Task: estimate the DFT (r2SCAN) result for vacancy-mediated migration of manganese in Ti2CN (I4_1/amd) (ordered-alloy cell, substitutional defect at Ti as a complex with a Ti monovacancy).
Answer: Bader charge of Mn (in the lowest state) 1.39 e, magnetic moment of Mn (in the lowest state) 2.58 μB, relaxation volume (in the lowest state) -3.6 Å³, shortest Mn-C distance (in the lowest state) 1.98 Å and shortest Mn-N distance (in the lowest state) 2.10 Å

Task: estimate the DFT (r2SCAN) result for vacancy-mediated migration of manganese in MoSi2 (I4/mmm) (replacing molybdenum, with a molybdenum-site vacancy as its partner).
Answer: Bader charge of Mn (at the transition state) 0.16 e, magnetic moment of Mn (at the transition state) 1.31 μB, relaxation volume (at the transition state) 3.1 Å³, shortest Mn-Si distance (at the transition state) 2.46 Å and shortest Mn-Mo distance (at the transition state) 3.13 Å

Q: What does DFT (r2SCAN) give for vacancy-mediated migration of manganese in Mo2C (Pbcn) (on the Mo site, paired with a V_Mo, axes a < c < b)?
A: The Bader charge of Mn (in the lowest state) is 0.84 e, the magnetic moment of Mn (in the lowest state) is 3.21 μB, the relaxation volume (in the lowest state) is -5.9 Å³ and the shortest Mn-C distance (in the lowest state) is 2.05 Å.

Task: estimate the r2SCAN on r2SCAN+rVV10 geometries result for a Mn atom (in C7H9Mn; bonded to 5 C, and to 2 O of the surface) of the adsorbed product of the step O-H* + Mn(EtCp)2 → O-Mn(EtCp)* + EtCpH on α-cristobalite SiO2(101) with 4.9 single silanols per nm² (coverage 0.61 per nm²) (remark: the product may have lower forms).
Answer: Bader charge of Mn (ground state) 1.36 e and local spin moment of Mn (ground state) 4.21 μB

Task: estimate the DFT (r2SCAN) result for Mn migration by the vacancy mechanism in Re (P63/mmc) (on Re's site, paired with a vacancy of Re).
Answer: Bader charge of Mn (in the lowest state) 0.54 e, magnetic moment of Mn (in the lowest state) 2.92 μB, relaxation volume (in the lowest state) -6.4 Å³ and shortest Mn-Re distance (in the lowest state) 2.69 Å

Task: estimate the DFT (r2SCAN) result for Mn_i in CDO (SiCOH), CH3/Si = 2/3 (charge state +1, averaged over the lowest-energy site in each cell) (remark: the glass is a bond-switching model).
Answer: Bader charge of Mn 1.04 e and net spin moment 5.5 μB

Task: estimate the DFT (r2SCAN) result for manganese in an interstitial position (Mn_{i}) in Nb (Im-3m).
Answer: Bader charge of Mn -1.01 e, magnetic moment of Mn 0 μB, relaxation volume 17.3 Å³ and shortest Mn-Nb distance 2.18 Å

Task: estimate the DFT (r2SCAN) result for an extra Mn atom in organosilicate glass (SiCOH) with one methyl group to each Si (charge: 0, configurational average over supercells) (remark: the glass is a bond-switching model).
Answer: Bader charge of Mn (at the start of migration) 1.21 e, net spin moment (at the start of migration) 5 μB, distance from Mn to its nearest atom (at the start of migration) 1.69 Å and strain energy of the glass (at the start of migration) 5.19 eV

Q: What does DFT (r2SCAN) give for vacancy-mediated migration of manganese in IrSi (Pnma) (substitutional on the Ir site, paired with an Ir vacancy, b < a < c setting)?
A: The Bader charge of Mn (at the transition state) is 0.84 e, the magnetic moment of Mn (at the transition state) is 3.50 μB, the relaxation volume (at the transition state) is 3.7 Å³, the shortest Mn-Si distance (at the transition state) is 2.44 Å and the shortest Mn-Ir distance (at the transition state) is 2.73 Å.